DFT results

formula & symmetry & method & remark & formation energy [eV atom⁻¹] & measured \\
\hline
NbW2Mo & Immm & r2SCAN+SOC & - & -0.1 & - \\
BaSn2O3 & Imma & r²SCAN & - & -2.0 & - \\
RhPt & R-3m & r2SCAN+SOC & doubtful: it includes the strain energy of another functional's geometry & 0.0 & - \\
Cs2CuBrCl6 & I4/mmm & PET-OMAD-S (machine-learned potential) & - & -1.1 & - \\
YHBrI & R3m & r2SCAN+D3(BJ) & - & -1.7 & - \\
HgGa4As4S & R3m & r²SCAN & - & -0.4 & - \\
AlIn3Cu2 & Fmm2 & PBEsol & - & 0.0 & - \\
Ba4SbBr5 & C2/m & r2SCAN+SOC & doubtful: it includes the strain energy of another functional's geometry & -2.3 & - \\
Hf2Ti4In3 & C2/m & PBEsol & - & -0.2 & - \\
AuAsTe & Pnma & PBEsol & - & 0.1 & - \\
Hg2ZnTe3 & P3m1 & PET-OMAD-S (machine-learned potential) & - & -0.2 & - \\
Na2TiO3 & C2/c & r²SCAN & - & -2.7 & Na2TiO3 (phase not stated): formation enthalpy = -1591.2 kJ/mol (298 K) \\
CsH2AsO4 & Fdd2 & PBEsol & - & -1.5 & - \\
NiAuSn4 & P21/c & HSE06 & doubtful: it includes the strain energy of another functional's geometry & -0.1 & - \\
MgTe & Pmmn & PET-OMat-S (machine-learned potential) & - & -0.8 & MgTe (phase not stated): formation enthalpy = -50 kcal/mol, or -1.08 eV/atom (298 K) \\
Ti2PdNi2 & P4/mbm & r²SCAN & - & -0.5 & - \\
Pt5B2 & C2/c & r²SCAN & - & -0.2 & - \\
ScZrRuIr & F-43m & r2SCAN+SOC & - & -0.9 & - \\
TaFeGe & P-62m & HSE06 & doubtful: it includes the strain energy of another functional's geometry & 0.1 & - \\
Pd2AgSb & Fm-3m & mBEEF & doubtful: it includes the strain energy of another functional's geometry & -0.4 & - \\
Ge2Si7C & Imm2 & PET-MAD-S 1.6+D3(BJ) (machine-learned potential) & - & 0.2 & - \\
Cd8MgSnS2Te4Se4 & P2/m & r²SCAN & - & -0.6 & - \\
HfTi4W & Cmmm & WC & - & 0.0 & - \\
Cd3Mg2S4Se & Imm2 & r²SCAN & - & -1.0 & - \\